Simulation summary

1. InP (space group F-43m, cubic), substitutional Te on the P site at the P-core 90° Shockley partial, Burgers vector 1/6⟨112⟩, line along ⟨110⟩, glide plane (111), core structure: glide set, with the double-period reconstruction, one defect per 16.7 Å of line: r²SCAN distance from Te to its nearest atom (in the bulk, charge +1) 2.86 Å, Löwdin charge of Te (in the bulk, charge +1) 0.07 e
2. AlSb (space group F-43m, cubic), substitutional Te on the Sb site at the Al-core 30° Shockley partial, Burgers vector 1/6⟨112⟩, line along ⟨110⟩, glide plane (111), core structure: glide set, with its core atoms paired along the line, one defect per 17.5 Å of line: r²SCAN distance from Te to its nearest atom (at the core, charge +1) 2.72 Å, Löwdin charge of Te (at the core, charge +1) 0.13 e, distance of its best site from the core's centre (charge +1) 3.1 Å, excess Voronoi volume of its best site in the clean core (charge +1) -0.2 %